First-principles data

At the HISS level, a V_O complex with 2 N replacing 2 neighboring O, near the a-HfO₂/a-In₂O₃ interface (distance from interface 1 into the amorphous In₂O₃: 2.4 Å) (remark: one site in one model; one charge is only metastable; the defect moves or rebonds away from this site; a nearby site is lower; a lower state of another sort isn't counted; an unsure charge correction; the same calculation in HSE06 missed its lab check) shows a transition level above valence band of amorphous In2O3 (+5/+4) of 5.40 eV.